First-principles data

Compound; Space group; Method; Result; expt.
NASICON-type SrZr4(PO4)6; -; r2SCAN; "G-modulus 44.6 GPa; elastic modulus (E) 108 GPa; transverse contraction ratio 0.21; theoretical density 3.28 g/cm³; incompressibility K 58.2 GPa; universal anisotropy index (5G_V/GR + KV/KR − 6) 1.1"; Sr0.5Zr2(PO4)3 (alloy, R-3): density = 3.33 g/cm³ (ceramic, X-ray density, XRD Rietveld refinement)
ZrRu5Al4; P4/mmm; r2SCAN; "imaginary part of the interband dielectric function at 3 eV 13; imaginary part of the interband dielectric function at 5 eV 8.4"; -